When CB electrons in Ge3Te2Se (space group No. 156) is calculated with HSE06 + SOC, the highest power factor over relaxation time (600 K) is 130 ×10¹⁰ W/(m K² s) and the highest power factor over relaxation time (900 K) is 230 ×10¹⁰ W/(m K² s).

We ran r2SCAN with HSE06 band edges on Ce substituting for Li in Li4UO5 (space group No. 87) (growth conditions giving the lowest defect formation energy) (remark: further charges may be stable) and found that its formation energy with Fermi level at valence band top (charge +1) is -0.06 eV.

We ran r2SCAN on Al10Ge2O19 (space group Cmc21) and found that its electron Frohlich coupling is 2.49, its electron polaron binding is 214 meV and its electron polaron mass is 1.3 m_e.

We ran r2SCAN with HSE06 band edges on Mo substituting for As in Cd3(AsO4)2 (space group No. 14) (at (0.39, 0.09, 0.19), Wyckoff 4e, for the growth condition that minimizes the defect's E_f) (remark: further charges may be stable) and found that its formation energy with Fermi level in mid gap is -0.71 eV.

When FeAu (space group P4/mmm) is calculated with r2SCAN + SOC, the magnetic anisotropy constant is -0.24 MJ/m³ and the magnetic anisotropy energy is -0.045 meV per magnetic atom.

When S substituting for N in ThNF (space group No. 166) (growth conditions giving the lowest defect formation energy) is calculated with r2SCAN with HSE06 band edges, the formation energy with Fermi level at valence band top (charge +1) is -0.48 eV.

We ran r2SCAN on the 193Ir nuclear gamma resonance (NGR) spectrum of Zr2Ir3Ga (space group No. 194) and found that its quadrupole splitting (Ir) is -3.47 mm/s, its field gradient Vzz (Ir) is -21.9 ×10²¹ V/m² and its field gradient's asymmetry (Ir) is 0.40.

When CB electrons in BaIrIn4 (space group No. 51) is calculated with HSE06 + SOC, the Seebeck coefficient at 600 K (doping 1e+18 per cm³) is 9 μV/K, the Seebeck coefficient at 600 K (doping 1e+19 per cm³) is 9 μV/K and the Seebeck coefficient at 600 K (doping 1e+20 per cm³) is 9 μV/K.

When a bilayer with PtSe2 on top of BiTeI is calculated with r2SCAN+rVV10 with HSE06 band edges (remark: this method failed a lab check: barrier for holes), the hole barrier from the lower sheet into the upper is -0.464 eV.

We ran r2SCAN + SOC on CoIr3 (space group No. 47) and found that its magnetic anisotropy constant is 0.92 MJ/m³ and its magnetic anisotropy energy is 0.31 meV per magnetic atom.

We ran r2SCAN+rVV10 on ScAl3 (110) (Pm-3m) on a Sc4C3 (110) (I-43d) substrate (remark: this method failed a lab check: work of separation) and found that its work of separation is 2.51 J/m².

We ran r2SCAN on Y2FePtC (space group No. 123) and found that its field gradient Vzz (Pt) is 12.2 ×10²¹ V/m² and its field gradient's asymmetry (Pt) is 0.00.

When a bilayer with MoSeTe on top of BiClTe is calculated with r2SCAN+rVV10 with HSE06 band edges (remark: this method failed a lab check: barrier for holes), the hole barrier from the lower sheet into the upper is -0.860 eV.

When CoZn (space group No. 129) is calculated with r2SCAN + SOC, the magnetic anisotropy constant is -0.31 MJ/m³ and the magnetic anisotropy energy is -0.047 meV per magnetic atom.

When cubic Ag3PO4 (geometry: r2SCAN) is calculated with G₀W₀@r2SCAN, plus r2SCAN's shift by spin-orbit coupling, the theoretical least direct gap is 2.52 eV.

When a-SbSe (atomic ratio Sb:Se = 22:78) is calculated with r2SCAN with HSE06's shift, the theoretical Tauc gap is 1.442 eV and the refractive index at 1550 nm is 2.868.

We ran r2SCAN+rVV10 on Cs3RbAu2Bi2 (space group No. 6) and found that its field gradient Vzz (Au) is -46.1 ×10²¹ V/m² and its field gradient's asymmetry (Au) is 0.18.

We ran r2SCAN with HSE06 band edges on Dy on Cu's site in CuZn2AlS4 (space group I-42m) (in the growth that favours it most) (remark: further charges may be stable) and found that its formation energy with Fermi level at valence band top (charge +2) is -0.09 eV, its formation energy with Fermi level at valence band top (charge 0) is 4.33 eV and its formation energy with Fermi level at valence band top (charge -2) is 10.56 eV.

Experiment gives NiRe2O8 (monoclinic) a Curie temperature of 13 K (approximate, neutron powder diffraction). We ran r2SCAN on NiRe2O8 (space group No. 12) and found that its Curie temperature is 6.7 K, its mean field temperature is 14 K, its Curie Weiss temperature is 14 K and its magnon bandwidth is 5.5 meV.

We ran r2SCAN with HSE06 band edges on Hf on Ca's site in Ca2Al2Hf2O9 (space group Pbcn) and found that its transition level below conduction band (-1/-2) is 0.31 eV.

When Ti3IrS6 (space group R-3) is calculated with r2SCAN, the field gradient Vzz (Ir) is 1.56 ×10²¹ V/m², the field gradient's asymmetry (Ir) is 0.00, the quadrupole coupling size (Ir) is 30.8 MHz and the highest NQR line (Ir) is 15.4 MHz.

We ran r2SCAN+rVV10 on the 197Au Mössbauer spectrum of KAu2PuBr8 (space group P-1) and found that its quadrupole splitting (Au) is -2.60 mm/s, its field gradient Vzz (Au) is -24.2 ×10²¹ V/m² and its field gradient's asymmetry (Au) is 0.27.

When Cl substituting for O in RbLuO2 (space group No. 166) is calculated with r2SCAN with HSE06 band edges (remark: further charges may be stable), the transition level above valence band (+1/0) is 4.98 eV.

We ran GW (G₀W₀@r2SCAN) on Ag3PSe4 (space group No. 31) and found that its theoretical band gap is 1.55 eV.